Simulation summary

According to PBEsol, CdPb₄STe₄ [R3̄m] (remark: without LO-TO splitting) has a maximum zone-center phonon frequency (no LO-TO splitting) of 186 cm⁻¹. According to r2SCAN, InZr₂N [R3̄m] (remark: without LO-TO splitting) has a maximum zone-center phonon frequency (no LO-TO splitting) of 507 cm⁻¹. At the PET-MAD-S 1.6 (machine-learned potential) level, PdIn2 [R-3m] (on the lattice of AgIn2) (remark: doubtful: it relaxed to a cell whose proportions differ from the given one's by over 8%; without LO-TO splitting) shows a maximum zone-center phonon frequency (no LO-TO splitting) of 130 cm⁻¹. At the PET-OMat-S (machine-learned potential) level, MnMg₄Se₂Te₃ [Imm2] (using the Cd₄MnSe₂Te₃ cell parameters) (remark: without LO-TO splitting) shows a maximum zone-center phonon frequency (no LO-TO splitting) of 275 cm⁻¹.